Simulation summary

N at the fcc Cu Σ5 (210)[001] symmetric tilt GB, one solute per 0.86 nm² of boundary area by r2SCAN meta-GGA (remark: not checked against measurements) -> interstitial-solute surface segregation energy, bulk Cu reference, as-cleaved solute position (negative for favorable segregation) -1.16 eV